First-principles data

* Pb3Sn in P63/mmc, (0001) surface, 14.1 Å film: CHGNet 0.3.0 (machine-learned potential) γ_surf 0.2 J m-2
* orthorhombic ordered Zr0.5Ti0.5Si(100) slab in Pmn2_1, no. 31, 5.6 Å thick film: PBE (remark: doubtful: it includes the strain energy of another functional's geometry) γ_surf 1.9 J m-2
* orthorhombic W2TaCN2(010) slab in Amm2, no. 38, 13.2 Å thick film: PBE γ_surf 2.4 J m-2
* orthorhombic Sn3Se2Te(100) slab in Immm, no. 71, 6.5 Å thick film: r2SCAN γ_surf 0.4 J m-2
* trigonal CuNiCo(11-20) slab in P3m1, no. 156, 5.0 Å thick film: SevenNet-0 (machine-learned potential) γ_surf 2.0 J m-2
* orthorhombic AuRuGe2(100) slab in Pmn2_1, no. 31, 7.3 Å thick film: PBEsol γ_surf 1.4 J m-2
* monoclinic GeHfO4(010) slab in P2_1/m, no. 11, 3.9 Å thick film: PBEsol γ_surf 0.5 J m-2
* C40 chromium disilicide(0001) slab, 6.4 Å thick film: PBEsol (remark: doubtful: it includes the strain energy of another functional's geometry) γ_surf 2.3 J m-2
* tetragonal Si2CGe(100) slab in P-4m2, no. 115, 5.2 Å thick film: PBE (remark: doubtful: it includes the strain energy of another functional's geometry) γ_surf 1.0 J m-2
* CuPt-ordered Ga0.5Al0.5As(11-20) slab, 4.0 Å thick film: r2SCAN γ_surf 0.6 J m-2
* geikielite (magnesium metatitanate), (0001) surface, 18.5 Å thick film: PBE (remark: doubtful: it includes the strain energy of another functional's geometry) γ_surf 1.1 J m-2
* C54 TiSi2 in Fddd, (100) surface, 8.4 Å film: RPBE (remark: doubtful: it includes the strain energy of another functional's geometry) γ_surf 1.9 J m-2
* orthorhombic MoTa(010) slab in Cmmm, no. 65, 14.0 Å thick film: PBE γ_surf 2.5 J m-2
* ScVSi2 in Pmn21, (100) surface, 5.4 Å film: PBE γ_surf 1.6 J m-2
* orthorhombic ReThB4(010) slab in Cmmm, no. 65, 9.5 Å thick film: PET-MAD-S 1.6 (machine-learned potential) γ_surf 2.5 J m-2
* orthorhombic NiIrSi2(010) slab in Pmc2_1, no. 26, 6.0 Å thick film: PBE γ_surf 2.6 J m-2